Calculated properties

* GeBiSbSe₄, ultrathin sheet, in-plane strain: +1.2%, biaxial: PET-OMat-S (machine-learned potential) E(ε) − E(0) 1.481 meV atom⁻¹, average in-plane stress σ_2D (+ tensile, − compressive) 0.945 N/m
* GeSi₂N₄ (Pm, monoclinic), ε_biax = +1.5% in the (100) plane, all other strains zero: MACE-MPA-0 (machine-learned potential) E(ε) − E(0) 7.595 meV atom⁻¹, avg. in-plane stress (+ = tension) 6.932 GPa
* In₃Ga₂P₃As₂ (Imm2, orthorhombic), (001) in-plane biaxial strain of +0.5%: GGA-PBEsol E(ε) − E(0) 0.324 meV atom⁻¹, avg. in-plane stress (+ = tension) 0.473 GPa
* zirconium(IV) sulfide, ultrathin sheet, in-plane strain: +1%, biaxial: GFN1-xTB (tight binding) E(ε) − E(0) 1.656 meV atom⁻¹, average in-plane stress σ_2D (+ tensile, − compressive) 0.629 N/m
* Cu₃TaSe₂S₂ (Cmm2, orthorhombic), (001) in-plane biaxial strain of -1%: DFT-LDA E(ε) − E(0) 1.673 meV atom⁻¹, avg. in-plane stress (+ = tension) -1.247 GPa
* alpha-trisilicon tetranitride (P31c, trigonal), (0001) in-plane biaxial strain of -1.6%: MACE-MPA-0 (machine-learned potential) E(ε) − E(0) 7.800 meV atom⁻¹, avg. in-plane stress (+ = tension) -7.484 GPa
* WGeSi (I4mm, tetragonal), (001) in-plane biaxial strain of +3%: PET-MAD-S 1.6 (machine-learned potential) E(ε) − E(0) 30.73 meV atom⁻¹, avg. in-plane stress (+ = tension) 11.01 GPa
* RhCoAs (Pnma), +3.6% uniaxial strain along [010]: DFT-LDA (remark: doubtful: it includes the strain energy of another functional's geometry) E(ε) − E(0) 18.03 meV atom⁻¹
* ordered Hf₀.₂₅Zr₀.₇₅Se₂ (C2/m, monoclinic), uniaxial [100] strain of +2.4%: r2SCAN meta-GGA E(ε) − E(0) 2.612 meV atom⁻¹, tension-positive uniaxial stress 1.367 GPa
* Ba₃SrMo₄O₁₆ (P1, triclinic), (010) in-plane biaxial strain of +1.5%: r2SCAN meta-GGA E(ε) − E(0) 2.531 meV atom⁻¹, avg. in-plane stress (+ = tension) 1.625 GPa
* LiBaBi (P-62m, hexagonal), uniaxial [0001] strain of +1%: PBE+D3 E(ε) − E(0) 0.482 meV atom⁻¹, tension-positive uniaxial stress 0.454 GPa
* diarsenic trisulfide, ultrathin sheet, uniaxially strained in-plane by -1%, normal to a shortest lattice vector: PBEsol+D3 E(ε) − E(0) 0.487 meV atom⁻¹, σ_2D (uniaxial, tensile positive) -0.327 N/m
* InGaAlSb3 (P3m1), -3.6% biaxial strain in the (0001) plane: GGA-PBEsol E(ε) − E(0) 29.11 meV atom⁻¹, avg. in-plane stress (+ = tension) -4.262 GPa
* 4H-zinc(II) sulfide (P6₃mc, hexagonal), ε_biax = +3.6% in the (0001) plane, all other strains zero: SevenNet-0 (machine-learned potential) E(ε) − E(0) 25.63 meV atom⁻¹, avg. in-plane stress (+ = tension) 5.200 GPa
* GaAl₂Sb₃ (P3m1, trigonal), (10-10) in-plane biaxial strain of +1.6%: PBE+SOC E(ε) − E(0) 4.584 meV atom⁻¹, avg. in-plane stress (+ = tension) 1.486 GPa
* spinel CdGa2O4 (Fd-3m), +0.5% biaxial strain in the (001) plane: MACE-MPA-0 (machine-learned potential) E(ε) − E(0) 0.230 meV atom⁻¹, avg. in-plane stress (+ = tension) 0.619 GPa
* Ge₂Sc₂Te₅ (P-3m1, trigonal), (0001) in-plane biaxial strain of -1%: DFT-LDA E(ε) − E(0) 1.670 meV atom⁻¹, avg. in-plane stress (+ = tension) -0.968 GPa
* Sn3SSeTe (I4mm), +2% biaxial strain in the (100) plane, other dimensions held: CHGNet 0.3.0 (machine-learned potential) E(ε) − E(0) 3.919 meV atom⁻¹, avg. in-plane stress (+ = tension) 0.994 GPa
* cubic zirconium monocarbide, (110) in-plane biaxial strain of +2.4%: PET-MAD-S 1.6 (machine-learned potential) E(ε) − E(0) 21.27 meV atom⁻¹, avg. in-plane stress (+ = tension) 10.61 GPa
* Ti₂TaNbRu₄ (P4/mmm, tetragonal), (001) in-plane biaxial strain of +2.4%: GGA-PBEsol (remark: doubtful) E(ε) − E(0) 13.25 meV atom⁻¹
* Sn3Ge5 (P3m1), +2% uniaxial strain along [1-100]: GGA-PBE E(ε) − E(0) 2.596 meV atom⁻¹, tension-positive uniaxial stress 1.592 GPa
* copper indium ditelluride (R3m, rhombohedral), (0001) in-plane biaxial strain of +1.6%: PET-OMAD-S (machine-learned potential) E(ε) − E(0) 4.406 meV atom⁻¹, avg. in-plane stress (+ = tension) 1.448 GPa
* PtPdNi₂Si₄ (Pm, monoclinic), (010) in-plane biaxial strain of -2%: SevenNet-0 (machine-learned potential) E(ε) − E(0) 2.951 meV atom⁻¹, avg. in-plane stress (+ = tension) -1.727 GPa
* beta-cristobalite silicon dioxide (I-42d, tetragonal), (001) in-plane biaxial strain of +1%: GGA-PBE E(ε) − E(0) 0.138 meV atom⁻¹, avg. in-plane stress (+ = tension) 0.419 GPa